DFT results

When the ordered Ge0.25Si0.75 (100) surface (No. 122) is calculated with DFT (r2SCAN), the surface energy is 1.42 J/m².

When α-NaAlO2 (No. 166) (temperature: 300, grain: 20) is calculated with DFT (r2SCAN), the lattice thermal conductivity in its best direction at 300 K by the Boltzmann equation in r2SCAN is 27.85 W/(m K), the mean lattice thermal conductivity with one isotope of each element at 300 K by the Boltzmann equation in r2SCAN is 23.01 W/(m K), the share of the heat-carrying phonons' scattering that is by four-phonon collisions at 300 K by the Boltzmann equation in r2SCAN is 6.6 %, the free path beyond which half of the heat is carried at 300 K by the Boltzmann equation in r2SCAN is 14.3 nm, the lattice thermal conductivity along a at 300 K by the Boltzmann equation in r2SCAN is 27.85 W/(m K) and the lattice thermal conductivity along b at 300 K by the Boltzmann equation in r2SCAN is 27.85 W/(m K).

When Ca2MgAs2 (No. 36) is calculated with hybrid DFT (HSE06), the volume is 25.4 Å³ per atom.

We ran DFT (r2SCAN) on Ga3SiCN3 (No. 6) and found that its theoretical band gap is 3.04 eV.

We ran DFT (r2SCAN) on LaTa2O5N (No. 4) and found that its shear modulus is 91 GPa and its Young's modulus is 233 GPa.

When Hg2Ni3WO8 (No. 212) is calculated with r2SCAN+U, the volume is 12.3 Å³ per atom.

When YZr2Co3Sb2Te (No. 156) is calculated with DFT (r2SCAN), the net magnetic moment is 0.00 μB per atom.

We ran DFT (r2SCAN) on LiAlSiS4 (No. 23) and found that its volume is 22.7 Å³ per atom.

When MoO3 (No. 197) is calculated with r2SCAN+U, the shear modulus is 32 GPa and the Young's modulus is 76 GPa.

We ran r2SCAN+U+rVV10 on orthorhombic CuGeO3 (No. 51) and found that its density is 5.26 g/cm³ and its energy above competing phases is 43 meV/atom. Measurements on it find a density of 5.11 g/cm³.

We ran DFT (r2SCAN) on MnCo5Ge2 (No. 123) and found that its largest atomic moment is 3.34 μB, its magnetisation is 1.30 T, its size of the spin polarisation at Fermi level is 7 % and its lead of parallel spins over the best other order is 80 meV per magnetic atom.

When Sr4SnTe5 (No. 12) is calculated with hybrid DFT (HSE06), the theoretical band gap is 2.37 eV.

When ordered RuTe1.5Se0.5 (No. 4) is calculated with hybrid DFT (HSE06), the net magnetic moment is 0.00 μB per atom.

We ran hybrid DFT (HSE06) on CsMg2BiSe (No. 63) and found that its theoretical band gap is 2.10 eV.

When Ac3ThBi4 (No. 221) is calculated with DFT (r2SCAN), the logarithmic mean energy of the phonons that couple in r2SCAN is 8.9 meV and the product of λ and the phonons' mean square energy is 18 meV².

When YInSn2 (No. 123) is calculated with DFT (PBEsol), the formation energy is -0.51 eV per atom.

We ran PBE0 on Mg3Nb2O8 (No. 13) and found that its volume is 11.4 Å³ per atom.

We ran hybrid DFT (HSE06) on AlNbO4 (No. 109) and found that its theoretical band gap is 3.76 eV.

We ran r2SCAN+rVV10 on PbSn2GeTe4 (No. 6) and found that its lattice thermal conductivity in its best direction at 300 K by the Boltzmann equation in r2SCAN is 1.56 W/(m K).

We ran r2SCAN+rVV10 on YGaTe2 (R-3m) and found that its density is 5.60 g/cm³, its energy above competing phases is 92 meV/atom and its cohesive energy is 4.16 eV/atom.

We ran r2SCAN+rVV10 on the (01-11) surface of Sn2SbAs3 (P-3m1) (remark: perhaps lowered by a distortion) and found that its surface energy is 0.53 J/m².

We ran DFT (PBEsol) on Zr2Ge (I4/mcm) and found that its bulk modulus is 130 GPa.

We ran r2SCAN+U on Ca2V2O7 (No. 2) and found that its shear modulus is 25 GPa and its Young's modulus is 65 GPa.

We ran r2SCAN+rVV10 on the TiNb2 (100) surface (No. 11) and found that its surface energy is 2.52 J/m².

We ran r2SCAN+rVV10 on Ag2HgGeSe3S (No. 8) and found that its theoretical band gap is 0.30 eV.

We ran DFT (r2SCAN) on the Ga4BiSb3 (100) surface (No. 31) and found that its surface energy is 0.44 J/m².

We ran DFT (r2SCAN) on BaPd5 (P6/mmm) and found that its ratio of the second-greatest to the greatest of the three principal plasma energies is 0.77, its share of sunlight that a flat surface absorbs is 40 %, its transmittance of daylight through a film 10 nm thick is 29 %, its plasmonic quality −ε1/ε2 at 633 nm is 0.42, its reflectance at 633 nm is 60 % and its contrast of the reflectance between polarisations at 633 nm is 14 points.

When chalcopyrite ZnGeP2 (No. 122) is calculated with DFT (r2SCAN), the theoretical band gap is 1.43 eV. As measured, ZnGeP2 (I-42d) has a band gap of 2.2 eV (chalcopyrite, 0 K, direct).

We ran r2SCAN with the gap of HSE06, with independent particles on Sc3ZrCoRh3SbTe3 (No. 8) and found that its film's extinction coefficient k at 365 nm is 2.15 and its film's refractive index n at 365 nm is 3.54.

When Cs3Nb2SbO6F6 (No. 13) is calculated with DFT (r2SCAN) (remark: without LO-TO splitting), the highest zone-center phonon frequency is 916 cm⁻¹.

We ran an independent-particle absorption spectrum (r2SCAN, shifted to G0W0's gap) on LiLuMg18Se16S4 (No. 156) (gap: G0W0, wavelength: 490, thickness: 500) and found that its theoretical height of the onset of absorption above the band gap is 2.89 eV, its refractive index at 490 nm is 2.38 and its birefringence at 490 nm is 0.007.

When alpha-GeTe (No. 160) is calculated with r2SCANh, the net magnetic moment is 0.00 μB per atom.